Simulation summary

1. Mg₄SnTe₄Se [No. 8]: GLLB-SC hole mass (harmonic mean over directions) 1.207 m_e
2. MgGa2SiN4 [I-42m]: r2SCAN meta-GGA hole mass (harmonic mean over directions) 0.971 m_e, shear modulus (Hill average) 111.8 GPa, Young's modulus (Hill average) 281.5 GPa, elastic constant C11 300.9 GPa, elastic constant C12 135.9 GPa
3. Ga4Se3S [P63mc], at 4.5 GPa: r2SCAN+D3(BJ) hole mass (harmonic mean over directions) 0.290 m_e
4. Ca₃In₂O₅Se [No. 123]: DFT-LDA (remark: doubtful) hole mass (harmonic mean over directions) 0.896 m_e
5. C₂H₄O₂SSe [No. 7], at 6 GPa: rev-vdW-DF2 hole mass (harmonic mean over directions) 1.136 m_e
6. NaCaLuH₆ [No. 174], -0.8% biaxial strain in the (11-20) plane: r2SCAN+rVV10 (remark: doubtful) hole mass (harmonic mean over directions) 1.687 m_e
7. BaNiO2 [Cmcm], +2.4% biaxial strain in the (100) plane, other dimensions held: DFT (PBEsol) (remark: doubtful) hole mass (harmonic mean over directions) 1.387 m_e
8. Al₃B₂P₅ [No. 119]: r2SCAN meta-GGA hole mass (harmonic mean over directions) 0.391 m_e
9. Ge₃Cl₈ [No. 219], at 4 GPa: r2SCAN+D3(BJ) hole mass (harmonic mean over directions) 4.231 m_e
10. CsIF [No. 139]: WC hole mass (harmonic mean over directions) 1.304 m_e, elastic constant C44 4.75 GPa
11. In₂Ga₃P₄Sb [No. 8], +2.4% uniaxial strain along [010]: DFT (PBEsol) hole mass (harmonic mean over directions) 0.137 m_e, energy relative to the unstrained cell 3.980 meV/atom, uniaxial stress, positive in tension 2.280 GPa
12. KNaZn₃O₄ [No. 8]: DFT (PBEsol) (remark: doubtful) hole mass (harmonic mean over directions) 1.038 m_e
13. CdBe₄S₃Te₂ [No. 44]: r2SCAN meta-GGA hole mass (harmonic mean over directions) 0.456 m_e
14. NiN4H6O4 [C2/m], at 4 GPa: r2SCAN+rVV10 (remark: doubtful) hole mass (harmonic mean over directions) 6.802 m_e
15. Cd₃Hg₂Zn₃S₈ [No. 156], -1% uniaxial strain along [0001]: r2SCAN meta-GGA hole mass (harmonic mean over directions) 0.384 m_e, energy relative to the unstrained cell 0.704 meV/atom, uniaxial stress, positive in tension -0.868 GPa
16. Cd₂GeSiN₄ [No. 121], +3% biaxial strain in the (001) plane: r2SCAN meta-GGA hole mass (harmonic mean over directions) 1.686 m_e, energy relative to the unstrained cell 17.52 meV/atom, mean in-plane stress, positive in tension 7.389 GPa